First-principles data

* a free-standing (110) film of 12 cation layers cut from cubic (Fm-3m) HfO2, bare, held to its symmetry: r²SCAN on r²SCAN+rVV10 geometries (remark: not checked against measurements) E_rel of the parent crystal (reference: bulk monoclinic P21/c) 233.2 meV per cation
* a free-standing (111) film of 5 cation layers cut from polar orthorhombic (Pca21) Hf0.5Zr0.5O2, polar axis c, Hf and Zr in alternate planes, with 3 H2O taken up on each face per 45 Å² cell: PBEsol on r²SCAN+rVV10 geometries (remark: not checked against measurements) E_rel of the parent crystal (reference: bulk monoclinic P21/c) 55.2 meV per cation
* a free-standing (101) film of 7 cation layers cut from non-polar orthorhombic (Pbcn) ZrO2, indexed on a 5.0 × 5.6 × 5.2 Å cell, bare: r²SCAN+rVV10 (remark: not checked against measurements) E_rel of the parent crystal (reference: bulk monoclinic P21/c) 142.5 meV per cation